Relaxed structures from a DFT study of interstitial H near the interface of Al2O3 on In-terminated InP(001)

They can include metastable forms and reference structures, such as a clean host or a free molecule. Learned potentials proposed many of the starting structures, and made any amorphous part.

A periodic cell (Al116H5In112O196P96, charge -1), relaxed in HSE06:
525
Lattice="11.8136 11.8136 0 -11.8136 11.8136 0 0.3338 0.4991 31.6408" pbc="T T T"
In -5.382 5.718 0.015
In -5.384 17.528 0.015
O -3.942 10.818 0.102
O 7.87 10.819 0.103
In -11.302 11.944 0.082
In 0.51 11.945 0.079
In -2.834 3.068 0.155
In 2.748 3.326 0.239
In -0.327 6.317 0.174
In -2.833 14.88 0.155
In 2.75 15.146 0.233
In -0.323 18.129 0.171
In -5.74 11.839 0.437
In 6.073 11.842 0.435
In -2.895 9.225 0.907
In 8.92 9.225 0.904
In -8.876 9.095 0.984
In 2.936 9.098 0.983
P 4.52 4.749 1.568
P 4.519 16.566 1.57
P -1.525 4.655 1.699
P -4.393 13.584 1.703
P 7.414 13.588 1.701
P -1.524 16.469 1.697
P 1.545 1.715 1.822
P 1.362 7.426 1.841
P -4.495 7.481 1.778
P 7.32 7.481 1.774
P 1.549 13.531 1.813
P 1.365 19.234 1.841
P -1.179 10.769 1.867
P 10.635 10.769 1.865
P -7.264 10.633 2.044
P 4.55 10.633 2.043
In 0.011 3.201 3.19
In 3.06 6.083 3.221
In -2.849 12.117 3.216
In 8.965 12.122 3.207
In 0.016 15.015 3.181
In -5.907 15.08 3.151
In 5.905 15.086 3.154
In 3.065 17.898 3.228
In -2.962 6.092 3.265
In 0.044 9.109 3.324
In -2.961 17.909 3.262
In 0.05 20.923 3.319
In -5.834 8.989 3.374
In 5.982 8.988 3.369
In -8.837 12.147 3.39
In 2.977 12.15 3.38
P -1.453 1.781 4.741
P -4.427 4.64 4.746
P 1.542 4.637 4.682
P -1.45 7.581 4.724
P -4.32 10.574 4.694
P 7.502 10.572 4.686
P -7.266 13.59 4.742
P -1.433 13.592 4.739
P 4.537 13.595 4.744
P 1.545 16.44 4.684
P -4.427 16.456 4.739
P -1.45 19.4 4.719
P -7.392 7.594 4.791
P 4.427 7.587 4.782
P -10.257 10.555 4.787
P 1.553 10.57 4.785
In 0.03 0.255 6.175
In -2.914 3.218 6.244
In 3.012 3.201 6.2
In -5.865 6.133 6.231
In 0.061 6.111 6.187
In 5.945 6.125 6.234
In -2.892 9.088 6.205
In 8.932 9.097 6.208
In -5.838 12.023 6.199
In 6 12.044 6.173
In 0.032 12.069 6.195
In -2.916 15.019 6.219
In 3.006 15.01 6.219
In 0.078 17.943 6.169
In -8.79 9.127 6.294
In 3.006 9.109 6.262
P 1.522 1.721 7.623
P -1.395 4.648 7.703
P 4.475 4.659 7.707
P -4.386 7.632 7.683
P 1.515 7.617 7.676
P 7.434 7.63 7.675
P -7.354 10.641 7.735
P -1.422 10.573 7.675
P 4.514 10.589 7.684
P 10.395 10.579 7.68
P -4.357 13.511 7.674
P 1.528 13.526 7.681
P 7.437 13.516 7.693
P -1.416 16.495 7.672
P 4.472 16.477 7.704
P 1.519 19.42 7.686
In -2.88 6.149 9.133
In -5.873 9.124 9.147
In -5.805 15.011 9.15
In 0.121 3.139 9.22
In 3.013 6.171 9.155
In 0.04 9.091 9.154
In 5.967 9.098 9.172
In -2.893 12.041 9.164
In 8.915 12.043 9.169
In 3.009 12.05 9.155
In 0.047 15.006 9.154
In 5.961 15.001 9.163
In -2.888 17.978 9.152
In 3.001 17.959 9.167
In 0.041 20.899 9.158
In -8.895 12.171 9.271
H 1.639 1.765 10.65
P -4.368 4.686 10.619
P 1.481 4.787 10.614
P -7.312 7.601 10.633
P -1.428 7.621 10.643
P 4.507 7.603 10.642
P -4.358 10.552 10.636
P 1.509 10.58 10.624
P 7.444 10.562 10.645
P -7.21 13.523 10.623
P -1.412 13.518 10.639
P 4.475 13.534 10.636
P 10.368 13.52 10.646
P -4.359 16.512 10.627
P 1.507 16.5 10.636
P 1.503 22.35 10.64
P -1.422 19.43 10.65
In 2.752 2.97 11.848
In 0.098 0.281 12.111
In -2.891 3.216 12.089
In -5.825 6.147 12.127
In -2.905 9.076 12.111
In 2.967 9.057 12.056
In 8.904 9.073 12.128
In 0.044 12.038 12.145
In -5.782 12.068 12.107
In 5.984 12.074 12.096
In -2.884 15.027 12.083
In 2.987 15.021 12.086
In 0.047 17.961 12.148
In 2.974 20.864 12.063
In 5.935 6.09 12.163
In 0.039 6.177 12.16
P 4.375 4.544 13.465
P 4.462 10.543 13.468
P -7.347 10.552 13.465
P -1.417 4.649 13.625
P -4.323 7.585 13.638
P 1.525 7.646 13.636
P 7.473 7.565 13.626
P -1.465 10.553 13.611
P 10.36 10.565 13.585
P -4.342 13.587 13.578
P 1.501 13.587 13.584
P 7.455 13.577 13.565
P -1.418 16.462 13.622
P 4.484 16.466 13.573
P 1.518 19.449 13.629
P 1.474 1.758 13.683
In -8.773 12.046 14.935
In 3.032 12.054 14.905
In 3.03 6.061 14.984
In -5.836 9.17 14.952
In 5.977 9.152 14.953
In 8.913 12.085 15.041
In -5.922 15.021 15.007
In 2.999 17.921 15.039
In -0.042 9.04 15.112
In -2.902 12.105 15.06
In 5.941 14.988 15.062
In -0.06 20.861 15.094
In 0.009 3.204 15.194
In -2.859 6.076 15.16
In 0.024 15.009 15.156
In -2.874 17.887 15.157
P 4.592 7.562 16.415
P 1.407 10.746 16.379
P -7.159 13.293 16.447
P 4.638 13.283 16.447
P 4.603 19.392 16.43
P 1.4 22.541 16.385
P -4.546 10.765 16.458
P 7.261 10.762 16.452
P 1.568 4.703 16.585
P -1.418 13.47 16.64
P 10.372 13.459 16.646
P -4.413 16.383 16.609
P 7.422 16.391 16.629
P 1.559 16.503 16.588
P -1.322 7.453 16.727
P -1.328 19.264 16.718
In 2.954 9.094 17.429
In 2.948 20.904 17.439
In -3.015 9.107 17.523
In 8.794 9.105 17.519
In -8.781 14.735 17.643
In 3.037 14.739 17.653
In 6.304 6.426 17.946
In -5.506 6.428 17.958
In -3.013 14.792 18.135
In 0.297 0.445 18.158
In 0.303 12.263 18.163
In 8.806 14.782 18.155
In 0.48 6.152 18.445
O 1.48 7.941 18.362
In 6.032 12.144 18.45
In -5.784 12.16 18.447
In 0.449 17.968 18.444
O 1.481 19.74 18.371
O -4.532 8.099 18.592
O 7.28 8.095 18.588
O 1.487 2.024 18.775
O 1.492 13.841 18.779
O -4.064 13.209 19.141
O 7.742 13.202 19.148
O -7.414 15.112 19.16
O 4.409 15.112 19.162
H -2.254 4.025 19.295
O -9.128 10.107 19.306
O 2.689 10.113 19.299
O -3.196 10.211 19.348
O 8.615 10.209 19.345
H -2.255 15.849 19.274
O 3.33 5.965 19.679
Al 1.308 8.988 19.745
O 3.345 17.78 19.679
Al 1.305 20.795 19.749
O -6.186 10.241 19.811
O 5.628 10.239 19.81
O -7.51 12.474 19.758
O 4.308 12.474 19.758
O 0.656 4.582 19.905
Al -4.688 9.281 19.911
Al 7.125 9.275 19.909
O 0.658 16.4 19.902
Al 4.553 4.803 20
O -0.391 9.341 20.012
Al 4.563 16.615 20.005
O -5.789 17.624 19.951
O 6.036 17.621 19.959
O -0.394 21.152 20.012
O -0.313 11.785 20.077
O 11.496 11.783 20.076
Al 1.088 2.907 20.235
Al 1.09 14.725 20.236
Al -1.731 10.637 20.321
Al 10.079 10.635 20.319
Al -7.848 10.823 20.319
Al 3.966 10.823 20.319
O -0.121 6.93 20.624
O -0.13 18.742 20.622
Al -7.47 14.027 20.742
Al 4.347 14.026 20.745
O -0.434 2.451 21.012
Al -3.886 13.221 20.952
Al 7.925 13.218 20.958
O -0.432 14.268 21.011
O 2.237 8.308 21.102
O -5.598 13.979 21.124
O 6.215 13.979 21.13
Al 3.042 18.593 21.149
O 2.234 20.117 21.106
O 2.557 2.913 21.23
Al 3.037 6.78 21.151
O 2.56 14.73 21.229
O -2.321 12.248 21.33
O 9.489 12.245 21.331
Al 0.391 5.479 21.39
O -4.69 8.213 21.377
O 7.121 8.21 21.376
Al 0.393 17.295 21.389
Al -5.654 6.695 21.529
Al 6.155 6.693 21.524
Al -0.872 8.323 21.499
Al -0.876 20.136 21.5
O -2.276 9.523 21.598
O -7.102 15.81 21.588
O 4.714 15.81 21.592
O -2.28 21.335 21.597
O -3.316 14.858 21.695
O 8.496 14.855 21.7
Al -0.474 12.592 21.783
Al 11.338 12.589 21.781
O -8.665 10.631 21.983
O 3.149 10.632 21.982
Al -1.592 3.236 22.136
O 2.056 5.625 22.137
O 4.496 6.883 22.136
O 7.267 11.948 22.146
O -4.543 11.951 22.141
Al -1.592 15.052 22.134
Al -5.159 15.47 22.121
Al 6.657 15.47 22.127
O 2.058 17.438 22.133
O 4.499 18.698 22.137
O -7.574 12.966 22.342
O 4.239 12.966 22.344
O -0.94 4.871 22.401
O -0.938 16.685 22.4
O -10.613 12.699 22.547
O 1.202 12.701 22.547
O -4.938 17.236 22.544
O 6.877 17.237 22.549
Al 3.018 4.056 22.59
O -1.986 7.372 22.633
Al 2.127 9.239 22.622
Al 3.02 15.871 22.591
O -1.988 19.185 22.634
Al 2.126 21.052 22.624
Al 8.432 8.55 22.672
Al -3.378 8.551 22.672
O 0.31 9.033 22.686
O 0.308 20.845 22.686
Al -5.899 12.872 22.808
Al 5.913 12.872 22.812
Al -2.897 11.508 23.003
Al 8.915 11.506 23.006
Al -8.997 12.118 22.991
Al 2.816 12.117 22.993
O -1.001 11.446 23.194
O 10.811 11.444 23.193
O -0.886 2.292 23.459
O -0.885 14.106 23.457
Al -1.618 6.006 23.65
O -5.356 14.473 23.568
O 6.456 14.472 23.574
Al -1.618 17.82 23.649
O 1.567 3.703 23.768
O 2.852 8.086 23.782
O -3.31 9.968 23.847
O 8.502 9.965 23.848
O 1.568 15.518 23.768
O 2.852 19.899 23.783
O 4.099 4.731 23.871
O 4.1 16.546 23.873
Al 0.979 2.019 23.952
Al 3.777 6.544 23.97
O -4.247 7.695 24.021
O 7.564 7.694 24.021
Al -0.079 10.207 23.972
Al 0.98 13.835 23.952
Al 3.779 18.359 23.972
Al -0.08 22.019 23.973
Al -4.638 6.006 24.245
O 1.752 10.314 24.229
O -3.033 12.908 24.159
O 8.779 12.907 24.161
Al -4.639 17.817 24.241
O 1.749 22.125 24.23
O -2.939 16.999 24.45
O -2.938 5.187 24.453
O -9.071 13.019 24.542
O 2.743 13.02 24.543
O -0.147 6.34 24.6
O -5.711 12.235 24.585
O 6.101 12.235 24.588
O -0.147 18.154 24.599
Al -4.536 13.537 24.792
Al 7.278 13.536 24.796
Al 1.133 5.086 24.866
O 5.268 6.832 24.863
Al 1.134 16.901 24.865
O 5.271 18.648 24.863
Al -1.583 13.455 25.111
Al 10.23 13.455 25.113
Al 2.362 8.954 25.243
Al 2.361 20.767 25.244
Al -3.678 8.952 25.284
Al 8.135 8.95 25.284
O 0.202 1.419 25.417
O 2.566 5.937 25.383
O -0.853 9.56 25.412
O 0.202 13.235 25.416
Al -6.832 16.364 25.39
Al 4.983 16.362 25.39
O -5.091 16.567 25.414
O 6.723 16.568 25.417
O 2.567 17.752 25.383
O -0.854 21.373 25.413
O -5.49 9.566 25.59
O 6.323 9.565 25.59
O -2.407 7.587 25.756
O -2.408 19.399 25.756
Al -3.359 4.129 25.909
Al -0.492 7.756 25.872
Al -3.36 15.942 25.907
Al -0.492 19.57 25.873
O -1.659 3.322 25.991
O -1.659 15.136 25.989
Al -6.441 8.161 26.052
Al 5.373 8.159 26.051
Al -5.769 11.244 26.062
Al 6.044 11.242 26.064
Al -8.167 13.204 26.06
Al 3.648 13.203 26.061
O -7.256 14.775 26.132
O 4.559 14.774 26.132
O -4.038 14.305 26.235
O 7.776 14.306 26.238
O 1.207 8.306 26.376
O 3.692 8.742 26.357
O 1.206 20.118 26.377
O 3.692 20.556 26.358
O 0.995 4.279 26.453
O -2.124 12.282 26.502
O 9.689 12.282 26.503
O 0.995 16.092 26.451
O -7.278 11.82 26.745
O 4.535 11.819 26.747
O -3.256 9.724 26.886
O 8.558 9.723 26.887
Al -1.579 10.52 26.882
Al 10.235 10.519 26.883
Al 0.713 0.975 27
O 4.459 5.321 27.011
Al 0.713 12.789 26.999
O 4.46 17.134 27.01
Al 2.578 5.083 27.14
Al 2.578 16.897 27.139
Al -0.44 3.591 27.248
O -0.755 6.537 27.205
Al -2.519 6.646 27.239
O -5.287 7.455 27.249
O 6.527 7.454 27.249
O 0.215 11.175 27.242
Al -0.44 15.404 27.246
O -0.755 18.35 27.204
Al -2.519 18.459 27.239
O 0.214 22.988 27.243
O -9.46 13.246 27.307
O 2.354 13.246 27.307
O -3.21 5.055 27.445
O -4.913 12.088 27.414
O 6.901 12.088 27.415
O -3.211 16.868 27.443
Al -3.427 13.109 27.597
Al 8.387 13.11 27.599
Al 2.565 8.083 27.742
Al 2.565 19.896 27.743
Al -7.042 15.457 27.891
Al 4.772 15.458 27.891
O -0.306 13.809 28.049
O -0.307 1.996 28.05
O 1.896 6.424 28.107
O 1.896 18.237 28.107
Al -4.176 8.866 28.246
Al 7.638 8.865 28.247
Al 5.52 6.326 28.266
Al 5.52 18.14 28.266
O 3.033 3.79 28.363
O -1.025 9.431 28.418
O 3.033 15.604 28.361
O -1.025 21.244 28.418
O 4.125 7.546 28.534
Al -6.457 12.176 28.536
Al 5.357 12.177 28.536
O 4.125 19.359 28.535
Al 0.244 6.134 28.563
O -5.74 9.681 28.63
O 6.074 9.681 28.632
O -6.963 13.891 28.629
O 4.851 13.892 28.629
O -5.694 16.442 28.641
O 6.119 16.442 28.642
Al 0.244 17.947 28.562
O -2.997 7.48 28.659
O -2.996 19.293 28.659
O -0.162 4.431 28.825
O 1.975 9.528 28.846
Al 0.384 10.371 28.773
O -3.295 14.502 28.75
O 8.516 14.503 28.753
O -0.163 16.244 28.823
O 1.975 21.341 28.847
Al 0.384 22.184 28.774
Al -8.781 13.737 28.937
Al 3.033 13.737 28.936
Al -3.969 16.076 28.915
Al 7.845 16.077 28.916
O -2.626 12.146 29.052
O 9.187 12.147 29.054
O -8.15 11.946 29.331
O 3.663 11.947 29.331
Al -1.168 13.04 29.425
Al 10.647 13.039 29.428
Al -6.663 8.551 29.562
Al 5.15 8.551 29.563
Al -1.824 8.407 29.672
O -3.352 9.554 29.745
O 8.463 9.553 29.746
Al -1.822 20.22 29.672
O -0.358 7.113 29.816
O -0.357 18.925 29.814
O -5.735 7.084 29.94
O 6.078 7.083 29.939
O -0.038 11.712 29.905
O -0.038 23.525 29.907
Al -8.81 10.503 29.96
Al 3.003 10.504 29.959
Al -3.798 11.213 29.986
Al 8.015 11.213 29.987
O -5.393 12.036 30.026
O 6.42 12.036 30.025
O 1.71 2.146 30.141
O 1.711 13.961 30.14
Al 0.552 3.494 30.182
Al 0.551 15.308 30.179
O -3.726 4.833 30.628
O -3.726 16.645 30.627
O -0.931 2.498 30.725
O -7.666 9.371 30.703
O 4.147 9.371 30.703
O -0.93 14.311 30.724
H -7.565 14.862 30.847
H 4.252 14.872 30.841
O 1.269 4.734 31.203
O 1.269 16.55 31.2
O -1.459 8.45 31.423
O -9.708 10.839 31.424
O 2.105 10.842 31.422
O -1.456 20.263 31.423
